First-principles data

Task: estimate the r²SCAN+rVV10 result for V_Mg× in Cr1 Mg2 S8 Y3 (space group R-3m) (28-atom host supercell).
Answer: calculated widest gap near the Fermi level 1.064 eV and calculated gap between filled and empty levels 0.000 eV